| formula | symmetry | theory | remark | formation energy [eV per atom] |
|---|---|---|---|---|
| CoCuPt8 | Cmmm | WC | doubtful: it includes the strain energy of another functional's geometry | -0.01 |
| InGaAlSb3 | C2221 | DFT-LDA | doubtful: it includes the strain energy of another functional's geometry | -0.14 |
| Ti3Mo3PdAl | R3 | r2SCAN+D3(BJ) | - | -0.27 |
| PbHf2N | No. 194 | r2SCAN+SOC | - | -0.95 |
| SnZnHf4C2 | No. 187 | LDA+SOC | doubtful: it includes the strain energy of another functional's geometry | -0.72 |
| AuPdCa2P2 | No. 187 | r2SCAN meta-GGA | - | -1.08 |
| PtBa2H4 | No. 139 | mBEEF | - | -0.66 |
| AlIn3As2Sb2 | No. 35 | SevenNet-l3i5 (machine-learned potential) | - | -0.21 |
| Pd3TeS3Se2 | No. 8 | DFT (PBEsol) | - | -0.31 |
| TlTa2 | No. 139 | MACE-MPA-0 (machine-learned potential) | - | 0.38 |
| T2-Al2MgC2 | - | r2SCAN meta-GGA | - | -0.25 |
| WSi3C4 | No. 38 | DFT (PBEsol) | - | 0.17 |
| Na3HF2 | No. 164 | DFT (PBEsol) | - | -1.88 |
| TiB3N4 | No. 6 | PET-OMAD-S (machine-learned potential) | - | -1.10 |
| BiSnIn2Cu | No. 156 | revTPSS | doubtful: it includes the strain energy of another functional's geometry | 0.10 |
| Cd2KCsSPo2 | No. 8 | DFT-LDA | - | -0.73 |